{"compound": "Ga8Ag3Y3", "space_group": "C2/m", "method": "DFT (LDA)", "density of states within about 0.4 eV of the Fermi energy [states/eV per atom]": 0.293}
{"compound": "Ru2EuAs2", "space_group": "I4/mmm", "system": "(101)-oriented surface, 11.6 Å film", "method": "hybrid DFT (HSE06)", "density of states within about 0.2 eV of the Fermi energy [states/eV per atom]": 0.405, "degree of spin polarisation around EF [%]": 15.41, "maximum site-projected spin moment [μ_B]": 6.979}
{"compound": "Al3GaAs2Sb2", "space_group": "P3m1", "system": "(11-20)-oriented surface, 10.4 Å film", "method": "hybrid DFT (HSE06)", "computed band gap [eV]": 1.63}
{"compound": "SnTaS2Se2", "space_group": "P-1", "method": "rVV10", "V/N [Å3/atom]": 24.5}
{"compound": "NaBC", "space_group": "P6_3/mmc", "system": "(11-20)-oriented surface, 8.4 Å film", "method": "HLE17", "EA [eV]": 1.88}
{"compound": "InHf3N", "space_group": "Cmcm", "system": "In-site Sn (SnIn), 1 in 6", "method": "hybrid DFT (HSE06)", "substitution energy [eV]": -0.37}
{"compound": "Pt4CaSi2", "space_group": "P4_2/mnm", "system": "Ca-site Na (NaCa), 1 in 4", "method": "r2SCAN-L", "substitution energy [eV]": 1.52}
{"compound": "HfAsO4F", "space_group": "C2/m", "method": "r2SCAN+D3(BJ)", "computed maximum bandgap in the neighbourhood of the Fermi energy [eV]": 5.544, "computed HOMO-LUMO gap [eV]": 5.544}
{"compound": "Ti4Hf3CN6", "space_group": "R3m", "system": "Ti-site Sn (SnTi) (site 3 of 4), 8.33% Sn", "method": "hybrid DFT (HSE06)", "density of states within about 0.4 eV of the Fermi energy [states/eV per atom]": 0.244}
{"compound": "BiCuBaSe3", "space_group": "P2_1/m", "method": "DFT-PBEsol", "ΘD (elastic) [K]": 207.5}
{"compound": "Ga2InAl3Rb4", "space_group": "Imm2", "method": "DFT (r2SCAN)", "remark": "doubtful: the gap is so narrow that the bands may be inverted", "harmonic mean of the directional hole effective masses [m_e]": 1.165}
{"compound": "RuAgKF6", "space_group": "P312", "system": "neutral interstitial H atom (H(i)), 27-atom cell, from the pure elements", "method": "hybrid DFT (HSE06)", "remark": "doubtful: it includes the strain energy of another functional's geometry", "formation energy [eV]": -0.02}
{"compound": "CaAlAsO", "space_group": "P63mc", "system": "(11-20) surface, 9.7 Å film", "method": "r2SCAN+D3(BJ)", "computed lowest direct band-gap energy E_dir [eV]": 2.614}
{"compound": "Mo4Ta5Hf", "space_group": "P4/mmm", "system": "(101)-oriented surface, 9.5 Å film", "method": "DFT (r2SCAN)", "WF [eV]": 3.72}
{"compound": "La6NO5", "space_group": "C2/m", "method": "r2SCAN+rVV10", "E_form [eV atom⁻¹]": -2.92}
{"compound": "Cd4ZnSeTe4", "space_group": "Cm", "system": "neutral Cd vacancy (site 2 of 4), 30-atom cell, from the pure elements", "method": "DFT (r2SCAN)", "formation energy [eV]": 3.01}
{"compound": "Pd2AuZn", "space_group": "P4/mmm", "system": "neutral Au-on-Zn antisite, 32-atom cell, from the pure elements", "method": "hybrid DFT (HSE06)", "remark": "doubtful: it includes the strain energy of another functional's geometry", "formation energy [eV]": 1.49}
{"compound": "A-type Y2O3", "space_group": "P-3m1", "system": "Ba substituting for Y, 1 in 18", "observed": "undoped Y2O3 (Ia-3): band gap 5.6 eV (approximate value)", "method": "hybrid DFT (HSE06)", "computed maximum bandgap in the neighbourhood of the Fermi energy [eV]": 5.377, "computed HOMO-LUMO gap [eV]": 0.190, "M_tot per cell [μ_B]": 1, "maximum site-projected spin moment [μ_B]": 0.251}
{"compound": "Rh7Cr", "space_group": "Fm-3m", "system": "neutral Cr-site vacancy (VCr), 32-atom cell, Rh-rich", "method": "DFT-PBEsol", "remark": "doubtful", "formation energy [eV]": 1.41}
{"compound": "Sr2IrBiO6", "space_group": "P-1", "method": "DFT (r2SCAN)", "remark": "not the ground state; doubtful", "magnetic moment [μ_B/atom]": 0.20}
{"compound": "Pd4W", "space_group": "I4/m", "method": "PET-OMat-S (machine-learned potential)", "B0 [GPa]": 202}
{"compound": "PtNbGe", "space_group": "Pnma", "method": "DFT-PBEsol", "B0 [GPa]": 216}
{"compound": "SnPd14Ti", "space_group": "P4/mmm", "system": "neutral Ti-on-Pd antisite (TiPd) (site 3 of 5), 32-atom cell", "method": "rev-vdW-DF2", "density of states within about 0.4 eV of the Fermi energy [states/eV per atom]": 0.888}
{"compound": "In3PAs2", "space_group": "Imm2", "system": "(100)-oriented surface, 4.3 Å film", "method": "DFT (r2SCAN)", "EA [eV]": 3.48}